Li9NS3 [Pm-3m] by r2SCAN meta-GGA -> theoretical density 1.74 g/cm3, energy above the convex hull of competing phases 6 meV atom⁻¹, E_coh 3.32 eV/atom
Zn4MnSe4S [Imm2], (152) slab by r2SCAN meta-GGA -> specific surface energy 0.47 J/m^2
BaCa2Ti2O7 [I4/mmm] by HSE06 hybrid DFT -> calculated band-gap energy 3.25 eV
Ba3Ta5O15 [P4/mbm] by r2SCAN meta-GGA -> volume 13.8 A^3/atom
CdZn2Te3 [Cc] by r²SCAN+rVV10 -> net spin moment 0.00 μB/atom
face-centered cubic Al, (110) slab by r2SCAN meta-GGA -> specific surface energy 1.14 J/m^2; vs lab value: Al (Fm-3m): mean surface energy 0.98 J/m²
berlinite (AlPO4) by G0W0 with the Bethe-Salpeter equation (from r²SCAN) -> calculated E_g^opt (G0W0+BSE) 8.56 eV, lowest G₀W₀-BSE excitation energy at Q = 0 8.65 eV, calculated exciton binding energy included in the optical gap 1.14 eV; vs lab value: AlPO4 (phase not stated): optical gap 8.1 eV
ZrMn6GaGe5 [P-6m2] by r2SCAN meta-GGA -> calculated band-gap energy 0.00 eV
ZrMnOs [Imma] by r2SCAN meta-GGA -> maximum local magnetic moment 3.12 μB, volume magnetization μ_0M 0.00 T, unsigned degree of spin polarisation at E_F 0.00 %, ferromagnetic stabilization energy relative to the lowest competing magnetic order -24 meV per magnetic atom
K2S2O7 [C2/c] by r2SCAN meta-GGA -> net spin moment 0.00 μB/atom
Zn2TeS [P-4m2] by HSE06+D3 -> calculated lowest direct bandgap 1.95 eV, calculated band gap with SOC 1.71 eV, theoretical density 5.21 g/cm3, energy above the convex hull of competing phases 62 meV atom⁻¹; vs lab value: ZnS0.5Te0.5 (alloy): band gap 2.36 eV
MgVO3 [Cmcm], start: r²SCAN by spin-polarised G0W0@r²SCAN -> G0W0 quasiparticle energy of the lowest unoccupied d level measured from E_C (r2SCAN start) 0.00 eV
SrCa2(PO4)2 [R-3m] by r2SCAN meta-GGA -> theoretical density 3.88 g/cm3, energy above the convex hull of competing phases 21 meV atom⁻¹, E_coh 5.85 eV/atom
Co2Ge [Pnma] by r2SCAN meta-GGA -> rigidity modulus 86 GPa, Young modulus 226 GPa
β-Co2P2O7 by a test of r²SCAN+U+rVV10's magnetic order (no splitting calculated) (remark: not an altermagnet) -> mean AM spin splitting at the HSE06 level 0.000 eV
Ti3TlC [Pm-3m], (310) surface by r2SCAN meta-GGA -> specific surface energy 2.17 J/m^2